Calculated properties

In experiments on bulk Sn3N4 (γ, spinel, Fd-3m), the band gap is 1.55 eV. According to HSE06 hybrid DFT, the (0001) surface of β-Sn3N4 (P63/m) (3.4 Å film) has a calculated direct gap Eg,dir of 2.438 eV. According to PBE+D3(BJ), CuNi3I8 (C2/m) has a formation energy per atom of -0.40 eV atom⁻¹.